Simulation summary

[r²SCAN] non-crystalline InGaZnO4 formed by cooling at 270 kelvin per picosecond, O atom (neighbours Zn at 1.95 Å (which has 4 O), Zn at 1.97 Å (4 O), In at 2.21 Å (4 O), In at 2.49 Å (5 O); 3.15 Å from the defect) at an O vacancy (charge +1; the missing O was bonded to 1 In and 2 Zn; nearest metals Zn at 1.7 Å, In at 1.9 Å, Zn at 2.3 Å, In at 3.3 Å and Zn at 3.3 Å) (remark: not checked against measurements; a learned potential made the glass; it may ionize in a larger cell; this form is never the stable one in HSE06): isotropic ¹⁷O hyperfine coupling = -79.0 MHz, principal ¹⁷O hyperfine value (smallest in size) = -64.0 MHz, principal ¹⁷O hyperfine value (middle in size) = -64.0 MHz, principal ¹⁷O hyperfine value (largest in size) = -110 MHz